{"compound": "GeSiW", "space_group": "Cmcm, no. 63", "system": "Sn_Si center, 1 in 12", "method": "GGA-PBE", "density of states within about 0.4 eV of the Fermi level [states/eV per atom]": 0.215}
{"compound": "hexagonal La2O3", "space_group": "P-3m1", "system": "Sr substituting for La, 1 in 12", "method": "r²SCAN", "substitution energy [eV]": 4.12}
{"compound": "gallium aluminum antimonide GaAl3Sb4", "space_group": "R3m, no. 160", "system": "(11-20) surface plane, 10.9 Å film", "method": "r2SCAN+D3(BJ)", "calculated band gap [eV]": 0.70}
{"compound": "β-thallium", "method": "GGA-PBEsol", "mean Fermi velocity [10⁵ m/s]": 12.16}
{"compound": "MnNiTi2O6", "space_group": "R3", "system": "neutral Mn-on-Ni antisite, 40-atom cell, from the pure elements", "method": "LDA", "remark": "doubtful: it includes the strain energy of another functional's geometry", "formation energy [eV]": -1.67}
{"compound": "magnesium zinc tin oxide MgZnSn2O6", "space_group": "R3, no. 146", "system": "neutral Zn_Sn center (site 2 of 2), 40-atom cell, from the pure elements", "method": "GGA-PBE", "remark": "doubtful: it includes the strain energy of another functional's geometry", "formation energy [eV]": 3.35}
{"compound": "rock-salt silver chloride", "system": "(001) surface plane, 14.0 Å film", "method": "r²SCAN", "remark": "doubtful: it includes the strain energy of another functional's geometry", "surface energy [J/m²]": 0.25}
{"compound": "beta-LiPb", "space_group": "Pm-3m, no. 221", "method": "PBE+D3", "density of states within about 0.2 eV of the Fermi level [states/eV per atom]": 0.342, "mean Fermi velocity [10⁵ m/s]": 14.00}
{"compound": "BGa3P4", "space_group": "P-43m, no. 215", "method": "r²SCAN", "remark": "doubtful: it includes the strain energy of another functional's geometry", "energy of mixing from GaP and BP in the F-43m structure [meV/atom]": 145.3}
{"compound": "gamma-zirconium monohydride", "space_group": "P4_2/mmc, no. 131", "system": "neutral Va_Zr center, 32-atom cell, Zr-rich", "method": "PET-OMAD-S (machine-learned potential)", "formation energy [eV]": 2.42}
{"compound": "Al4As3GaSb2", "space_group": "R3m, no. 160", "method": "rSCAN", "remark": "doubtful: it includes the strain energy of another functional's geometry", "formation energy [eV per atom]": -0.41}
{"compound": "YAl3N4", "space_group": "Cmmm", "method": "PW91", "formation energy [eV per atom]": -1.39}
{"compound": "L12 Fe3Ga", "system": "(111) surface plane, 4.2 Å film", "method": "LDA", "magnetic moment [μB per atom]": 1.29}
{"compound": "lithium phosphide LiP5", "space_group": "Pna2_1, no. 33", "method": "r²SCAN", "remark": "doubtful: it includes the strain energy of another functional's geometry", "formation energy [eV per atom]": -0.25}
{"compound": "CaClF", "space_group": "P4/nmm, no. 129", "system": "neutral Cl_i center, under +0.75% of biaxial strain in the (001) plane, 24-atom cell", "method": "PBEsol+D3", "remark": "doubtful", "net spin moment of the cell [μB]": 0.500, "largest spin moment on one atom [μB]": 0.177}
{"compound": "WRuN2", "space_group": "P3m1", "system": "neutral C interstitial, 32-atom cell, from the pure elements", "method": "rVV10", "remark": "doubtful: it includes the strain energy of another functional's geometry", "formation energy [eV]": 5.76}